Er$_3$Ga$_5$ [Pnma]
functional: r²SCAN
states at the Fermi level: 0.45 per eV per atom